Computed values

gas-phase oxidative addition Ir(EtCp)(CO) + CH3CH2I → Ir(C2H5)(EtCp)I(CO); ωB97X-D3(BJ); Hirshfeld charge at the Ir center of the product: 0.17 e
vapor-phase oxidative addition (OA) step IrH(PF3)3 + SiH2Cl2 → IrH2(SiHCl2)(PF3)3; ωB97X-D3(BJ); Hirshfeld charge at the Ir center of the product: -0.19 e